Simulation summary

crystal & space group & case & functional & remark & result \\
\hline
Sr$_3$Ba$_{12}$P$_2$Te$_{13}$ & Fmm2 & short dopant–dopant distance & DFT-LDA & doubtful: the moment doesn't fit the electron count, so bands are partly filled on this k-mesh & net spin magnetisation per cell 1.034 μB; largest atomic spin magnetic moment 0.640 μB \\
ThPbI$_6$ (thorium lead iodide) & P$\bar{3}$1c & I-site Se ($\mathrm{Se_{I}}$), 1 out of 24 & GGA-PBEsol & - & net spin magnetisation per cell 1 μB; largest atomic spin magnetic moment 0.423 μB \\
CdAs$_2$ (cadmium arsenide) & I4$_1$22 & Cd-site Re ($\mathrm{Re_{Cd}}$), 1 out of 8 & r²SCAN & - & net spin magnetisation per cell 0.994 μB; largest atomic spin magnetic moment 0.541 μB \\
Ga$_3$InTe$_2$Se$_2$ & P3m1 & neutral In-on-Se antisite ($\mathrm{In_{Se}}$) (site 3 of 4), 48 atoms/cell & r2SCAN+D4 & - & net spin magnetisation per cell 1 μB; largest atomic spin magnetic moment 0.123 μB \\
WK$_2$O$_3$S & P$\bar{1}$ & W-site Nb ($\mathrm{Nb_{W}}$), 1 out of 4 & DFT-LDA & - & net spin magnetisation per cell 1 μB; largest atomic spin magnetic moment 0.503 μB \\
La2Zr2O7 & Fd-3m & C substituting for O (next to 4 La), 1 in 28 & r2SCAN+rVV10 & - & net spin magnetisation per cell 2 μB; largest atomic spin magnetic moment 1.264 μB \\
Mg3VO4 & Cmmm & Ca substituting for Mg (site 1 of 2), 1 in 12 & GGA-PBEsol & - & net spin magnetisation per cell 0.000 μB; largest atomic spin magnetic moment 2.151 μB \\
Mg$_5$CuO$_6$ (magnesium copper oxide) & C2/m & Cu-site Ag ($\mathrm{Ag_{Cu}}$), 1 out of 4 & GGA-PBEsol & doubtful: a missing or small moment may come from starting with too little spin, or none & net spin magnetisation per cell 2 μB \\